compound, system, functional, remark, result
a Si dangling bond (backed by three C) near the interface of nitrided SiO2 on the polar faces of 4H-SiC, "0.7 Å into the 4H-SiC from interface 1, the Si face, (0001), of 4H-SiC against nitrided SiO2, total charge -1, reaction: Si-H + H in a bond of the channel → bare Si + H2", HSE06, "one path at one site in one model; the bonds that change differ from those named; only one step of a longer route, starting from an intermediate; this method missed its lab check", "ETS − EIS 1.50 eV; Ea,rev 0.74 eV; EFS − EIS 0.76 eV"
Ge dangling bond bonded to two Si atoms and one Ge atom near the interface between SiO2 and fully relaxed Si0.5Ge0.5(001), "0.5 Å into the Si0.5Ge0.5 from interface 2, total charge 0, reaction: Ge-H → bare Ge + H on a nearby anion", HSE06, one path at one site in one model; this method missed its lab check, "ETS − EIS 1.91 eV; Ea,rev 0.04 eV; EFS − EIS 1.86 eV"
regular Si-O bond near the interface of amorphous-SiO2-supported orthorhombic HfO2(100), "0.6 Å into the amorphous SiO2 from interface 1, total charge 0, reaction: Si-O + H2 → Si-H + H-O", HSE06, one path at one site in one model; may include a change elsewhere in the stack; not checked against measurements, "ETS − EIS 2.80 eV; Ea,rev 0.63 eV; EFS − EIS 2.17 eV"
O dangling bond attached through one Si back-bond near the SiO2/Si(110) interface, "5.7 Å into the amorphous SiO2 from interface 1, total charge 0, reaction: O-H → bare O + H on a nearby anion", RPBE, one path at one site in one model; not checked against measurements, "ETS − EIS 2.38 eV; Ea,rev 0.16 eV; EFS − EIS 2.22 eV"
"near-interface Ge dangling bond backed by three Ge, GeO2 on Ge(001)", "0.9 Å into the Ge from interface 1, total charge 0, reaction: Ge-H → bare Ge + H in a nearby bond", r2SCAN, one path at one site in one model; not checked against measurements, "ETS − EIS 1.93 eV; Ea,rev 0.75 eV; EFS − EIS 1.18 eV"
"near-interfacial As-centered dangling bond (back-bond atoms: 2 Ga) in Al2O3-covered, As-terminated GaAs(001)", "0.7 Å into the GaAs from interface 1, the upper As-terminated (001) face of GaAs against Al2O3, total charge 0, reaction: among the atoms of As-H + HF, a step that breaks As-H and F-H and forms As-As and H-H", r2SCAN, "one path at one site in one model; a more direct path may be much lower; the start was held apart, and is no minimum; a doubtful saddle; no saddle lies above both ends; not checked against measurements", ETS − EIS 0.00 eV